Simulation summary

rutile TiO2, W_{Ti}, charge 0, spin 1, about Cs symmetry, nucleus: Ti with 6 O at 1.99 to 2.06 Å, with the most spin by DD-PBE0 on HSE06 geometries (remark: hardly checked against measurements for such a metal; much of the isotropic part may be the PAW potential's error; the orbital term is left out, and may be large) -> isotropic hyperfine parameter a for ⁴⁷Ti 12.1 MHz